Q: What does TASK give for N on Si's site near the interface of SiO2 on Si(001) (model 3) (at a depth of 7.3 Å in the Si from interface 1) (remark: one site in one model; one charge is only metastable; the same calculation in HSE06 missed its lab check)?
A: The transition level above valence band of Si (+1/0) is -0.02 eV.

Q: What does HSE06 on r2SCAN geometries give for an In atom (neighbours O at 2.16, 2.22, 2.27 and 2.30 Å; nearest metal In at 3.10 Å; 3.08 Å from the defect) with the most spin in its sphere at an O vacancy holding one H (charge 0; as H on metal; the missing O was bonded to 1 In and 3 Zn; nearest metals Zn at 1.8 Å, Zn at 2.3 Å, Zn at 2.3 Å, In at 3.1 Å and Zn at 3.6 Å) in amorphous oxide with a metal composition of In:Ga:Zn = 2:1:2 (remark: not checked against measurements; a learned potential made the glass; this method's Ga and In couplings were 30 to 70% too small in two measured radicals; the isotropic part lacks core polarization; this form is never the stable one in HSE06)?
A: The isotropic ¹¹⁵In hyperfine coupling is 5825 MHz, the principal ¹¹⁵In hyperfine value (smallest in size) is 5730 MHz, the principal ¹¹⁵In hyperfine value (middle in size) is 5738 MHz and the principal ¹¹⁵In hyperfine value (largest in size) is 6006 MHz.

Task: estimate the ωB97X-D3(BJ) result for the reactant complex of the gas-phase oxygen transfer Ir(C2H4)(acac) + N2O → IrO(C2H4)(acac) + N2 (singlet; acac: acetylacetonate).
Answer: N-O distance (bond that the reaction breaks) 1.19 Å, N-O Mayer bond order (bond that the reaction breaks) 1.81, Ir-O distance (bond that the reaction forms) 4.24 Å and Ir-O Mayer bond order (bond that the reaction forms) 0.06

Task: estimate the r2SCAN+rVV10 on r2SCAN geometries result for one impact of a neutral 50 eV Ar atom on α-quartz SiO2(0001) with 9.7 geminal silanols per nm² after substituting Cl for 9.7 OH per nm² (incident at 0° to the surface normal, trajectory 1.93 Å from Cl (height 0.7 Å above the top) and 0.54 Å from O (depth 1.4 Å below the top), 0 K slab, snapshot at peak projectile force) (remark: not checked against measurements; one trajectory, not a mean).
Answer: potential energy (relative to the slab at rest and the projectile far away) 19.98 eV

Task: estimate the PBEsol on r2SCAN geometries result for vacancy-mediated Fe diffusion in cubic AlSc (#221) (substitutional on the Al site, paired with V_Al).
Answer: magnetic moment of Fe (at the transition state) 0.82 μB

Task: estimate the LC-ωPBE-D3(BJ)/SMD//B3LYP-D4 result for aqueous-phase rupture of the Zr–N linkage in Zr(OH)3-NHZr(OH)3, a molecular model of surface-oxidised zirconium nitride, by HF together with H3O⁺ (reactants plus 3 explicit H2O, preformed etchant complex conc. 1 M, incoming group attaches to the metal first) (remark: this method missed its lab check; includes the metal's uptake of water; the metal may hold too few waters; forms with a further bridge, which can be much lower, were left out).
Answer: Gibbs energy of the reactant complex relative to the separated reactants (25 °C) -203.8 kJ/mol, Gibbs energy of the second transition state relative to the separated reactants (Zr-N breaks and 2 H transfers, 25 °C) -185.6 kJ/mol and Gibbs energy of the product complex relative to the separated reactants (25 °C) -317.7 kJ/mol

Task: estimate the transition-state theory with Eckart tunneling on ωB97M-V//ωB97X-D3(BJ) result for the gas-phase reaction SiHCl(CH3)2 + HCl → SiHCl2CH3 + CH4 (remark: this method missed its lab check on rates).
Answer: log10 of the rate constant in cm³ molecule⁻¹ s⁻¹ (100 °C, high-pressure limit) -35.3, log10 of the rate constant in cm³ molecule⁻¹ s⁻¹ (200 °C, high-pressure limit) -30.6, log10 of the rate constant in cm³ molecule⁻¹ s⁻¹ (300 °C, high-pressure limit) -27.6 and log10 of the rate constant in cm³ molecule⁻¹ s⁻¹ (400 °C, high-pressure limit) -25.4

Q: What does harmonic transition-state theory on rev-vdW-DF2 give for cyclo[CH(SiCl3)CHCHCHCH]* dissociating to (Cp)* + SiCl3* on the scandium/silicon-terminated ScSi(010) surface (axes c < a < b) (remark: this method missed its lab check on barriers; no saddle was found on the path)?
A: The log10 of the forward rate constant in s⁻¹ (200 °C) is 13.0, the log10 of the forward rate constant in s⁻¹ (300 °C) is 13.1, the log10 of the forward rate constant in s⁻¹ (400 °C) is 13.1, the log10 of the backward rate constant in s⁻¹ (300 °C, per site at unit coverages) is -7.5 and the log10 of the reaction probability per collision from the gas (300 °C) is 0.0.

Q: What does RPBE//rev-vdW-DF2 give for the dissociation of adsorbed SiIOCH3 into adsorbed SiOCH3 and adsorbed I on the Si-terminated (021) surface of ZrSi2 (c < a < b setting) (remark: not checked against measurements)?
A: The reaction energy (each species adsorbed separately) is -0.84 eV.

Q: What does r2SCAN+rVV10 on r2SCAN geometries give for an extra Pt atom in amorphous Si2N2O (mean over cells' lowest sites) (remark: not checked against measurements; a learned potential made the glass; the guest binds to a flaw of the glass in some cells; inside a band)?
A: The transition level above valence band (+2/+1) is -0.22 eV.

Q: What does HSE06-D3(BJ)//r2SCAN+rVV10 give for the reaction Sn* + F* + Zn(C2H5)2(g) → Sn(C2H5)* + ZnF(C2H5)(g) at a top Sn atom (originally bonded to 5 O and 1 F) on fluorinated rutile SnO2(110) slab with 9.3 surface F per nm² (1.29 nm² slab cell) (remark: not checked against measurements; a state may be metastable; sensitive to the slab's thickness)?
A: The reaction energy of the ligand's uptake is -0.94 eV.

Task: estimate the RPBE//r2SCAN+rVV10 result for the reaction La(CH3COO)* + CH3COOH(g) → La(CH3COO)2* + H* (on O) at a top La atom (originally bonded to 6 O) on pristine hexagonal La2O3(0001) (1.20 nm² slab cell) (remark: not checked against measurements).
Answer: reaction energy of the ligand's uptake -0.83 eV